Simulation summary

[LAK] monoclinic Zn2PtPd2O8 (C2/m, monoclinic): E_f = -1.00 eV/atom
[DFT-r2SCAN] orthorhombic Al6CuNiIr2 (Amm2, orthorhombic): E_f = -0.62 eV/atom